Simulation summary

Formula; Symmetry; Case; Method; Remark; Result
S substituting for Si at the metastable form of the coincidence interface of tetragonal MoSi2(110) with O-terminated α-quartz SiO2(0001); -; 1 solute per 1.59 nm², 9:7 surface unit cell match, twist angle 19°, SiO2 strain 4.4% and 4%; DFT-r2SCAN; "not checked against measurements; an idealized interface, with no sites tried inside the SiO2; the partner has distorted; the clean interface may be only metastable; the host has moments that may be an artifact"; min E_seg vs. substitutional solute in bulk MoSi2 (E_seg < 0: segregation favored) -2.64 eV
Br-covered Ag(100) at a coverage of 9.0 Br atoms/nm², starting from the clean surface; -; reaction 1/2 Br2(g) → Br(surface), 1.33 nm² slab cell; rev-vdW-DF2//r2SCAN+rVV10; "r2SCAN+rVV10 missed its lab check; a rebuilt layer, which a real surface needn't reach"; "mean energy change of the reaction on going from zero to this coverage -1.31 eV; mean ΔE_rxn from 6.0 nm⁻² up to this coverage -0.54 eV"
Y-doped tetragonal (P42/nmc) ZrO2 with Y on 6.25% of cation sites and compensating vacancies on 1.56% of O sites; -; -1% biaxial strain relative to the polar phase's (111) plane, lowest-energy orientation for this phase, one Zr30Y2O63 SQS cell; r2SCAN+rVV10; -; "Y effective coordination number 7.7; average length of bonds to Y 2.310 Å; Zr effective coordination number 6.8; average length of bonds to Zr 2.156 Å; O effective coordination number 3.5; average length of bonds to O 2.164 Å"
MgO; Fm-3m; Ni migration by the vacancy mechanism, path: the lowest for long-range travel, on Mg's site, paired with a vacancy of Mg, charge -2; DFT-HSE06; "a rival form or path lies close; the supercell may bias an open shell's anisotropy; not checked against measurements"; "minimum ∂E_m/∂ε_biax over orientations, (001) plane, tensile strain positive -145 meV/%; highest slope of migration energy vs. tensile biaxial strain in the (001) plane among hop orientations -42 meV/%; smallest signed change in migration barrier per unit tensile strain over all orientations, uniaxial stress along [110] -139 meV/%; highest change in migration barrier per unit tensile strain over all orientations, uniaxial stress along [110] 1 meV/%"
one Cd atom on free-standing graphene with a Stone-Wales defect; -; where it lands; r2SCAN+rVV10; the atom heals the defect; "QTAIM charge of Cd 0.04 e; site-projected moment of Cd (Hirshfeld scheme) 0.00 Bohr magnetons; total magnetisation 0 Bohr magnetons; distance of closest approach between Cd and C atoms 3.47 Å"
dissociation of adsorbed SiBr2N(CH3)2 into SiBrN(CH3)2* and Br* on Si-terminated C54 TiSi2(111); -; -; r2SCAN+rVV10//rev-vdW-DF2; not checked against measurements; ΔE_rxn (species adsorbed separately) 0.20 eV
electron-impact ion-pair formation from gas-phase CF3CH2OCF2CHF2 yielding CF3CH2OCF2⁺ and CHF2⁻; -; parent molecule: 1,1,2,2-tetrafluoroethyl 2,2,2-trifluoroethyl ether; r2SCAN-D4//ωB97X-D3(BJ); not checked against measurements; thermochemical onset at 0 K 10.84 eV
Cl substituting for Si at the coincidence interface of Si-terminated NiSi2(111) with Ti-terminated TiN(111); -; 1 solute per 0.88 nm², 7:12 surface unit cell match, twist angle 10.9°, TiN strain -2.8% and -2.8%; DFT-PBEsol; "the same calculation in r2SCAN missed its lab check; an idealized interface, with no sites tried inside the TiN; the conductor would break within itself first"; ΔW_sep per solute atom (Rice-Wang), solute on the TiN fracture surface, negative for embrittlement -3.77 eV
amorphous InGaZnO4; -; O atom (bonded to 1 In, 1 Ga and 2 Zn at 1.89 to 2.34 Å), defect-free, quenched sample 2; LAK on r2SCAN geometries; "such values missed their lab check; a learned potential made the glass"; C_Q(¹⁷O) 3.50 MHz
layered hexagonal (held flat) AlN with Zn on 8.33% of the cation sites and Si on 8.33% of the cation sites; -; clamped to the wurtzite phase's (0001) plane at +3% biaxial strain, one quasi-random Al40Zn4Si4N48 cell; r2SCAN+rVV10; -; "average AIM (Bader) charge of Al 2.53 e; average AIM (Bader) charge of Zn 1.14 e; average AIM (Bader) charge of Si 3.17 e; average AIM (Bader) charge of N -2.47 e"
system of two uncharged Xe atoms in free space; -; lowest unrestricted SCF solution located; scalar-relativistic r2SCAN; -; "net unpaired electron count at an internuclear distance of 2.6 Å 0.00; net unpaired electron count at an internuclear distance of 2.8 Å 0.00; net unpaired electron count at an internuclear distance of 3 Å 0.00; net unpaired electron count at an internuclear distance of 3.25 Å 0.00; net unpaired electron count at an internuclear distance of 3.5 Å 0.00; net unpaired electron count at an internuclear distance of 3.75 Å 0.00"
Si–N bond-breaking reaction between H3PO4 and Si(NH2)2(OH)-NHSiH3 (silicon nitride in the cluster approximation) under aqueous conditions; -; microsolvated by 3 extra waters, 1 mol/L etchant, associative route, not the most favorable path found; ωB97M-V/SMD//B3LYP-D4; "this method missed its lab check; ωB97M-V's Si-N barriers are far below those from measured etch rates"; ΔG‡ at 25 °C (maximum rise in G from the reactants or any prior minimum) 63.6 kJ mol⁻¹
O(2×1)/Mo(110) with threefold-hollow adsorption at θ_O = 0.5; -; "C atom (in C6H16NSi; bonded to H, N and 2 C; one of 2 alike) of reacted SiH3(NiPr2) (split into C6H16NSi (on O) and H (on Mo)), surface coverage 0.89 nm⁻²"; r2SCAN ΔSCF on r2SCAN+rVV10 geometries; "not checked against measurements; other products may be lower"; initial-state part of the C 1s shift (relative to C bonded to H, N and 2 C in gaseous SiH3(NiPr2), after adding the adsorbate-free surface's work function) 0.95 eV
a-SiO2 with OH coverage of 4.1 nm⁻²; -; "C atom (in a molecule with no bond to the surface; bonded to 3 H and C) of intact adsorbed BuSH, surface coverage 0.69 nm⁻²"; HSE06 ΔSCF on r2SCAN+rVV10 geometries; "its lab check passed, but had no case like this; one small patch, and a learned potential made the glass; the surface is metastable, as it has a lower form"; E_B(C 1s) (adsorbate-free surface E_vac = 0, calibrated to one experimental line) 289.52 eV
Al3Sc; Pm-3m; F trapped at a vacancy of Sc, F next to 3 Al, including the vacancy's formation, F taken from F2 gas, removed Sc referred to the pure element; RPBE on rescaled r2SCAN geometries; not checked against measurements; "energy of solution ΔE_sol (ZPE not included) -0.34 eV; zero-point-corrected dissolution energy (zero-point term from r²SCAN) -0.32 eV"
anatase TiO2:Al,Li (1 Al replacing Ti, 1 interstitial Li, 8-formula-unit cell); -; space group P222, lowest-energy configuration sampled, fully relaxed at zero pressure, a ≤ b in the parent anatase frame, single domain, strain held fixed, 0 K; r2SCAN+rVV10 with PBEsol's Born charges and ε∞; this method missed its lab check; "orientationally averaged static dielectric constant 48.1; static dielectric constant along a 56.0; static dielectric tensor component ε_bb 56.0; total (ionic + electronic) dielectric constant in the c direction 32.2"
aluminum nitride (AlN); -; C–Ge defect pair (C_N–Ge_Al), in the q = 0 charge state; DFT-r2SCAN; such values missed their lab check, which had only other elements; "initial-state E_B(defective) − E_B(pristine) for Al 2p, averaged over 3 atoms 2.4 Å from the defect center -0.48 eV; initial-state Al 2p core-level binding energy shift relative to the pristine crystal for an atom 2.9 Å from the defect center 0.16 eV; initial-state E_B(defective) − E_B(pristine) for Al 2p, averaged over 2 atoms 3.3 Å from the defect center 0.10 eV; initial-state E_B(defective) − E_B(pristine) for Al 2p, averaged over 2 atoms 3.7 Å from the defect center 0.11 eV"
[Ir(OH)3(H2O)3] in aqueous solution; -; octahedral, S = 0; ωB97M-V/SMD//B3LYP-D4 with no outer waters; -; "IAO charge on Ir 1.30 e; average IAO charge per hydroxide ligand -0.60 e; mean IAO fragment charge per aquo ligand 0.17 e; highest IAO charge on any H atom 0.437 e"
bare, unpassivated (100) TiN; -; "surface Ti atom (bonded to 5 N, and to C of the adsorbate; 0.1 Å above the adsorbate-free surface's top heavy atom) beside intact adsorbed pyridine, surface coverage 0.86 nm⁻²"; r2SCAN+rVV10; -; "min. Ti-N bond distance 2.10 Å; maximum Ti–N bond length 2.20 Å; interatomic distance of the Ti-C bond (substrate to adsorbate) 2.26 Å"
gas-phase DEA reaction XeF4 + e⁻ → XeF3 + F⁻; -; -; PBE0-D3(BJ)//ωB97X-D3(BJ); not checked against measurements; thermochemical onset at 0 K -1.06 eV
H2S adsorbate on Si(111) with a complete Si–F termination layer; -; adsorbed as the whole molecule, 0.87 per square nanometre; CCSD(T)-corrected RPA+rSE//r2SCAN+rVV10; "not checked against measurements; an idealized termination"; electronic adsorption energy ΔE_ads, exothermic negative -0.12 eV
gas-phase dissociative electron attachment e⁻ + SiMe3F → SiMe2F + CH3⁻; -; -; B2GP-PLYP-D3(BJ)//ωB97X-D3(BJ); not checked against measurements; thermochemical onset at 0 K 4.00 eV
gas-phase dissociation Sn(allyl)Cl3⁻ (in loosely held pieces) → SnCl3 + allyl⁻; -; -; ωB97M-V//ωB97X-D3(BJ); not checked against measurements; 0 K dissociation energy 3.78 eV
β-Si3N4(0001) with 6.0 OH and 6.0 NH per nm², carrying the product of O-H* + MoO2(acac)2 → O-MoO2(acac)* + Hacac; -; reaction MoO2(acac)* + H2 → MoHO(OH)(acac)*, in-plane cell area 1.50 nm²; HSE06-D3(BJ)//r2SCAN+rVV10; "not checked against measurements; the slab has a lower form"; "activation barrier from the adsorbed state 1.59 eV; transition-state energy relative to the separated reactants 1.53 eV; E(adsorbed products) − E(separated reactants) 0.23 eV"